Simulation summary

Calculations on In substituting for Al in AlBP2 (Pmn21) (1 in 8) with v2-sregTM yield a calculated widest gap in the density of states around E$_{F}$ of 0.635 eV and a calculated E$_{LUMO}$ − E$_{HOMO}$ of 0.635 eV.
Calculations on a Zn-for-In substitution in intermetallic DyCu₄In (F4̄3m) (1 in 4) with DFT-PBEsol yield a length of lattice vector a of 7.095 Å, an avg. dopant–NN distance (16 neighbors) of 2.943 Å and a relative change in mean atomic volume of -1.419 %.